r²SCAN run on amorphous In-Ga-Zn oxide (In:Ga:Zn = 2:1:1), Ga atom (bonded to 6 O; 3.47 Å from the defect) at two interstitial H from a split H2 (charge 0; as one H on metal and a hydroxyl; the metals nearest to either H are In at 1.7 Å, Zn at 2.5 Å, Ga at 2.6 Å, In at 2.6 Å and Ga at 3.0 Å) (remark: such values missed their lab check; a learned potential made the glass; the structure isn't a minimum in HSE06) finished: ⁷¹Ga C_Q = -22.2 MHz, electric-field-gradient (EFG) asymmetry η = 0.21
r2SCAN ΔSCF on r2SCAN+rVV10 geometries run on bare (111) face of Cu2O, C atom (bonded to O and 2 C) of intact adsorbed hexafluoroacetylacetone (enol), θ = 0.81 nm⁻² (remark: not checked against measurements; another termination may be more stable; the surface is metastable, as it has a lower form; includes a rearrangement of the slab; at best metastable, as a reacted form is lower) finished: initial-state part of the C 1s shift (relative to C bonded to O and 2 C in gaseous Hhfac, 1.31, 1.36 and 1.52 Å from its heavy neighbours) = -0.52 eV
PBE0-D3(BJ)//ωB97X-D3(BJ) run on reactant complex of the gas-phase abstraction Pt(CH3)2(cod) + O → Pt(CH2)(CH3)(cod) + OH, triplet; cod: 1,5-cyclooctadiene (remark: not checked against measurements) finished: ΔH(298 K) relative to separated reactants = -75.8 kJ/mol
HSE06 on r2SCAN geometries run on a-In-Ga-O (cation ratio In:Ga = 1:5), Ga atom (neighbours O at 1.82, 1.84 and 1.87 Å; H at 1.58 Å; nearest metal Ga at 3.02 Å; 1.58 Å from the defect) at an O vacancy holding one H (charge +1; as H on metal; the missing O was bonded to 3 Ga; nearest metals Ga at 1.5 Å, Ga at 1.9 Å, Ga at 3.4 Å, Ga at 3.6 Å and Ga at 3.6 Å) (remark: such values missed their lab check; a learned potential made the glass; includes a lasting rearrangement of the glass) finished: ⁷¹Ga C_Q = -16.0 MHz, electric-field-gradient (EFG) asymmetry η = 0.64
DD-PBE0 on HSE06 geometries run on diamond-cubic germanium [Fd-3m], complex formed by a Ge vacancy and a substitutional C impurity (V(Ge)–C(Ge)), at the measured lattice, charge -3, spin 1/2, about Cs symmetry, nucleus: Ge with 4 Ge at 2.45 to 2.46 Å, 5.8 Å from the atom with the most spin, mean of 2 alike (remark: the isotropic part lacks core polarization) finished: ⁷³Ge Fermi contact hyperfine interaction = -1.75 MHz, b(⁷³Ge) (hyperfine tensor with A∥ = a + 2b) = -0.96 MHz
r2SCAN+rVV10 run on polar orthorhombic (Pca21) Hf0.5Zr0.5O2 with Ba on 3.12% of the cation sites and compensating vacancies on 1.56% of the O sites, (001) film at 0% biaxial strain, one quasi-random Zr16Hf15BaO63 cell, uniform polarization reversal with oxygen crossing the cation planes, through Pbcm finished: average anion displacement relative to the cations = 0.673 Å, mean effective charge of an anion over its switching displacement = -2.04 e
r²SCAN run on MgZnO2:Al (space group Pmc2₁) with Al substituting 12.5% of Mg, [Al_Mg] = 2.6×10²¹ cm⁻³, ordered alloy, periodic dopants in charge state q = 0, undoped lattice parameters from r2SCAN, w/o SOC (remark: not checked against measurements) finished: ratio of free-electron concentration to dopant concentration = 1
LAK on r2SCAN geometries run on a-In-Ga-O (cation ratio In:Ga = 3:1), O atom (bonded to 3 In at 2.04 to 2.14 Å), defect-free, melt-quenched sample 6 (remark: such values missed their lab check; a learned potential made the glass) finished: ¹⁷O quadrupolar coupling constant C_Q = 4.64 MHz
rev-vdW-DF2 run on bond-breaking step CH3CH(CH3)OH* → CH3C(CH3)OH* + hydrogen adatom on molybdenum (110) with a preadsorbed CH2CHCHCH2 density of 1.8 nm⁻², lateral cell area: 1.12 nm² (remark: the layer has a lower arrangement that the search missed) finished: d(C–H) at the transition state for the bond being cleaved = 1.50 Å, modulus of the imaginary harmonic frequency of the transition structure on a rigid slab = 1080 1/cm, net Bader charge of the adsorbate at the transition state = -0.42 e, ZPE correction to Ea,fwd = -0.19 eV
PBEsol on HSE06 geometries run on monoclinic zirconium dioxide [P2_1/c], complex formed by Zr-site Mg and O-site F (Mg(Zr)–F(O)), 0 charge state, spin-1/2, at the O site with 3 Zr neighbors at an average distance of 2.09 Å, near-C1 symmetry (remark: this charge is never the stable one) finished: total spin population on the F atoms = 0.00 electrons, total spin population on the Mg atoms = 0.00 electrons, total spin population on the O atoms = 1.04 electrons, total spin population on the Zr atoms = -0.04 electrons
rev-vdW-DF2 run on bare (110)-oriented tantalum surface, ordered monolayer of the carboxylic acid C12H24O3 (R-COOH → RCOO* + ½ H2, R = 11-hydroxyundecyl), 5.21 molecules per square nanometre, with 2 in the computational cell (remark: this kind of calculation missed its lab check; such changes were mostly too negative; a carboxylate has bent over, and binds through its carbon too) finished: change in work function after coating (Δφ) = -0.77 eV
r2SCAN+rVV10 run on unsupported w-GaN(0001) film (P6_3mc, 6 cation layers), 2×2 slab, F⁻ on the positive side and H⁺ on the negative side, each at a coverage of 1 per 35 Å² (remark: not checked against measurements; the relaxation didn't fully converge; unsure, as the film's gap is nearly or fully closed in r2SCAN+rVV10; without spin, though a triplet is lower in r2SCAN+rVV10; includes the effect of the field from its faces' net charge; it may have no barrier to the lower form; only metastable) finished: surface excess energy per unit area relative to the parent crystal and gaseous HF at 0 K, averaged over both sides = 2.256 J/m^2, relative energy (bulk P63mc wurtzite plus free HF at 0 K set to zero) = 412.3 meV per cation, E_ads per charge pair put on the faces of the bare film by taking up HF (negative if favourable) = -5.482 eV, excess energy over the most stable geometry identified for the same slab = 60 meV per cation
r²SCAN run on amorphous In2O3, O atom (bonded to 3 In; 3.41 Å from the defect) at interstitial H (charge -1; as H on metal; nearest metals In at 1.7 Å, In at 3.1 Å, In at 3.1 Å, In at 3.2 Å and In at 3.5 Å) (remark: not checked against measurements; a learned potential made the glass; usually not the lowest form at this charge; includes a lasting rearrangement of the glass; without the cell's charged background, about 0.2 eV higher per unit of positive charge; with the core hole its sign may differ) finished: initial-state oxygen 1s core-electron binding energy minus its mean value in the film without defects = -0.22 eV, O 1s binding energy shift without final-state effects, relative to the same atom in the absence of the defect = 0.06 eV
RPBE//rev-vdW-DF2 run on SiCl adsorbed on Ni-terminated δ-Ni2Si(100) (axes b < a < c) precovered with 15.3 Si per nm², 1.05 nm² cell (remark: the same calculation in rev-vdW-DF2 missed its lab check on clean surfaces; the surface itself rearranges) finished: formation energy taking SiH4(g), HCl(g) and H2(g) as reference states = -0.50 eV, coverage-induced change in adsorption energy from the clean surface (positive if weaker) = 0.93 eV
r2SCAN on r2SCAN+rVV10 geometries run on Ir(111), with a quarter layer of O in fcc hollows (2×2), surface Ir atom (bonded to 9 Ir, and to I of the adsorbate; 1.2 Å below the adsorbate-free surface's top heavy atom; one of 3 alike) beside intact adsorbed TiI4, coverage 0.98 per nm² (remark: at best metastable, as a reacted form is lower; a bond of the surface opens) finished: atoms-in-molecules (AIM) charge on Ir in the ground state = -0.05 e, Q_Bader of Ir (final state, incl. core-hole charge) = -0.20 e, initial-state Ir 4f7/2 CLS range over like atoms (max − min) = 0.11 eV
PBEsol ΔSCF on HSE06 geometries run on a-Al2O3/a-InGa3Zn2O8 stack, Al atom (bonded to 5 O at 1.81 to 2.11 Å; 2.0 Å from the defect's centre; 2.5 Å into the amorphous Al2O3 from the interface) at an O vacancy (charge 0; 1.9 Å into the amorphous Al2O3 from the interface) in a stack (remark: atoms' shifts narrowly missed their lab check; one small model of the interface; the frozen core made Al's shifts 12% off in test molecules) finished: Al 2p core-level shift relative to the same atom in the defect-free structure = 0.55 eV, initial-state contribution to the Al 2p core-level shift relative to the same atom without the defect = 0.84 eV, ΔEB^final(Al 2p), screening term only, vs. the same atom without the defect = -0.29 eV
DD-r2SCAN + one-dimensional multiphonon theory with HSE06 coupling run on zinc-blende ZnS [F-43m], Co on Zn's site, net spin 3 μB at charge 0 and 2 μB at charge -1 (remark: such values missed their lab check badly, and real capture can be far faster) finished: direct non-radiative multiphonon capture cross-section for electrons at room temperature, defect initially in charge state 0 = 5.6e-17 cm²
r²SCAN run on ZnO:Na,Y (8.33 and 8.33 cat%, respectively), layered hexagonal structure with the layers fixed flat, zero pressure, one Zn40Na4Y4O48 SQS (remark: not checked against measurements) finished: ΔE vs. wurtzite (B4) = 70.9 meV per formula unit
r2SCAN+rVV10 run on MFM capacitor at V = 0 (film: Pca21 Hf0.5Zr0.5O2 (001), both electrodes: TiN (111) with Ti termination), 8 cation planes thick, ordered alloy, rock-salt TiN strained to fit the film, abrupt single-domain model, polarization counted from cubic fluorite, with V in place of all the outermost cations and 1/2 O added for each outermost cation at its top interface, polarized toward the top interface, planes counted from the interface that the polarization points away from (remark: not checked against measurements) finished: out-of-plane polar displacement of cations relative to anions in cation layer 2 = 0.31 Å, out-of-plane polar displacement of cations relative to anions in cation layer 3 = 0.32 Å, out-of-plane polar displacement of cations relative to anions in cation layer 4 = 0.33 Å, out-of-plane polar displacement of cations relative to anions in cation layer 5 = 0.33 Å, out-of-plane polar displacement of cations relative to anions in cation layer 6 = 0.33 Å, out-of-plane polar displacement of cations relative to anions in cation layer 7 = 0.33 Å
optB88-vdW on rev-vdW-DF2 geometries run on bare (111)-oriented gold surface, ordered monolayer of the carboxylic acid C3H6O2 (R-COOH → RCOO* + ½ H2, R = ethyl), 4.58 molecules per square nanometre, with 1 in the computational cell (remark: not checked against measurements; noisy by about 0.05 eV; without the herringbone reconstruction) finished: work function of the bare surface = 5.46 eV
r2SCAN+rVV10 run on β-Si3N4(0001) with 6.0 NH2/nm² and 6.0 NH/nm², band of the Si-N stretch of NH2 bonded to Si (mixed with the bend of NH bonded to two Si; motion of the slab's own bonds; one mode per cell) at the reacting site after the step N-H* + SiMe2(NMe2)2 → N-SiMe2(NMe2)* + HNMe2, A_cell = 1.5 nm² (remark: the product may have lower forms) finished: weight of the assigned motion in the band = 41 %
DD-PBE0 on HSE06 geometries run on A-type lanthana, complex formed by O-site N and La-site Hf (N(O)–Hf(La)), charge +1, spin 1/2, on the O site with 6 La at a mean 2.73 Å, about C1 symmetry, nucleus: Hf with 5 O at 2.04 to 2.19 Å and 1 N at 2.32 Å, part of the defect, 2.32 Å from the atom with the most spin (remark: this charge is never the stable one; the isotropic part lacks core polarization) finished: isotropic hyperfine coupling constant of ¹⁷⁷Hf = -17.9 MHz, axial part (A∥ − A_iso)/2 of the ¹⁷⁷Hf hyperfine tensor = 0.39 MHz
RPBE//r2SCAN+rVV10 run on RuAl(110) with a terrace F coverage of 1.0 nm⁻², etch step *Ru + *F → RuF(g) (the Ru is an adatom, and takes F from the terrace), A = 1.00 nm² per surface cell (remark: not checked against measurements; its electronic state is in doubt; r2SCAN+rVV10's magnetism here may be an artefact) finished: reaction barrier = 0.09 eV, barrier for the reverse step, starting from the adsorbed products = 0.63 eV
rev-vdW-DF2 run on Mn_6 on single-layer MoTe2, lowest-energy isomer identified, without surface reaction (remark: the same calculation in r2SCAN+rVV10 missed its lab check; an atom lies within the surface; includes the cost of raising sunken adatoms to the surface; rests on an intact structure that is metastable against reacting with the surface; its magnetic state differs between methods) finished: energy per atom to break the cluster up completely into isolated adatoms on the surface = -0.98 eV
ωB97X-D3(BJ) run on reactant complex of the gas-phase silylation MoO2(acac)2 + SiHCl3 → MoO2(SiCl3)(acac) + Hacac, singlet; Hacac: acetylacetone (enol), acac: acetylacetonate finished: molar entropy at 298 K and 1 bar referenced to the isolated reactants = -168.6 J/(mol K), q_Hirshfeld (first reactant fragment) = 0.02 e
r²SCAN run on beta-Ga2O3 [C2/m], F on O's site next to Mg on Ga's site, charge 0, on the O site with 3 Ga at 1.84 to 1.94 Å and the Ga site with 6 O at 1.94 to 2.07 Å, atom: O with 2 Ga at 1.80 to 1.91 Å and 1 Mg at 2.00 Å, 2.0 Å from the defect finished: QTAIM atomic charge of O in the ground state = -1.35 e, change in O Bader charge relative to the perfect crystal = -0.05 e
PBEsol run on diffusion of the pair of substitutional Cu and a vacancy on Ni sites along the (011) twin boundary in MnP-type NiSi (remark: not checked against measurements) finished: ΔEm ([100]) = 2.41 eV, ΔEm ([01-1]) = 2.41 eV, excess migration barrier over bulk for the easiest direction = -0.12 eV, migration barrier in the easiest direction minus the bulk's, plus the segregation energy = -0.61 eV
PBEsol on HSE06 geometries run on monoclinic hafnia, complex formed by Hf-site Zr and Hf-site Nb (Zr(Hf)–Nb(Hf)), charge 0, spin 1/2, about C1 symmetry, nucleus: Nb with 7 O at 2.00 to 2.26 Å, part of the defect and with the most spin (remark: not checked against measurements) finished: ⁹³Nb quadrupole coupling constant e²Qq/h = 104 MHz
PBEsol on r2SCAN geometries run on bare TiN(100), one impact of a neutral 25 eV Ar atom, incident along the normal, aimed at a point 0.1 Å from the highest atom, which is N, on a line that passes 0.10 Å from N at the top and 0.10 Å from Ti 2.2 Å below the top, slab at 0 K, at the moment of the greatest force on the projectile (remark: not checked against measurements; one trajectory, not a mean) finished: PE vs. resting slab + distant projectile = 9.25 eV
RPBE//r2SCAN+rVV10 run on clean GaSb (110), neutral O atom on Sb's site, lateral cell area of 1.58 nm² (remark: r2SCAN+rVV10 missed its lab check; includes a rearrangement of the surface; the dopant has lost some of that site's bonds) finished: segregation energy, 6th atomic layer → first (top) atomic layer (negative = favourable) = -1.14 eV, segregation energy from the sixth atomic layer to the second atomic layer, negative if favourable = -0.63 eV, 6th-to-3rd-layer segregation energy, negative when segregation is favoured = 0.07 eV, segregation energy from layer 6 to layer 4, negative if favorable = -0.10 eV
transition-state theory on rev-vdW-DF2//r2SCAN+rVV10 run on OH-terminated amorphous InGaZnO4 (6.9 OH nm⁻²), reaction O-H* + O-TiCl3* → (O)2TiCl2* + HCl (later ligand exchange; following O-H* + TiCl4 → O-TiCl3* + HCl; the grafted Ti is bonded to one O and one OH of the surface), lateral cell size 1.16 nm² (remark: r2SCAN+rVV10 missed its lab check on barriers; one patch of a glass that a learned potential made; the products lie above the transition state) finished: decimal log of the per-second rate constant for surmounting the reaction barrier at 100 °C = 5.7, decimal log of the per-second rate constant for surmounting the reaction barrier at 200 °C = 7.2, decimal log of the per-second rate constant for surmounting the reaction barrier at 300 °C = 8.2, decimal log of the per-second rate constant for surmounting the reaction barrier at 400 °C = 8.8
HISS run on near-interface H interstitial at Al2O3 on Al0.25Ga0.75N(0001), at 4.6 Å from interface 2 into amorphous Al2O3 (Al0.25Ga0.75N (000-1), N face, against Al2O3), q = +1: bonded to 1 O, q = -1: bonded to 1 Al, EF at the VBM of Al0.25Ga0.75N, relative to the isolated H2 molecule (remark: one site in one model; not checked against measurements) finished: E_f (q = 0) = 2.50 eV, E_f (q = -1) = 4.36 eV